Computed values

| Compound | System | Theory | Remark | Result |
|---|---|---|---|---|
| wurtzite-structure AlN with 18.8% cation-site occupancy by zirconium and 6.25% charge-compensating metal-site vacancies | stress-free, Al36Zr9N48 SQS supercell, one configuration, monodomain | DFT-HSE06 | not checked against measurements | piezoelectric coefficient e33 1.98 C/m2; piezoelectric coefficient e31 -0.51 C/m2; piezoelectric coefficient e15 -0.28 C/m2; thin-film piezoelectric stress constant e31,f (clamped) -1.42 C/m2 |
| the gas-phase dissociative ionization e⁻ + InMe(OSiMe3) → InMe⁺ + OSiMe3 + 2 e⁻ | - | B2GP-PLYP-D3(BJ)//ωB97X-D3(BJ) | not checked against measurements | minimum energy thermochemically required for the reaction at 0 K 10.07 eV |